Compound, Symmetry, Functional, ΔH_f [eV per atom]
Nb4N3, Cmmm, PBEsol, -1.12